Calculated properties

compound; space group; method; calculated band gap [eV]
monoclinic barium zinc oxide (Ba2ZnO3); C2/c, monoclinic; GW (G₀W₀@r2SCAN); 4.87